## RbCrP2Se2S5 (C2)
r2SCAN+rVV10 results
mean Bader basin volume V_Bader of Rb: 28.5 Å³
mean Bader basin volume V_Bader of Cr: 10.1 Å³
mean Bader basin volume V_Bader of P: 11.5 Å³
mean Bader basin volume V_Bader of Se: 31.5 Å³
mean Bader basin volume V_Bader of S: 29.3 Å³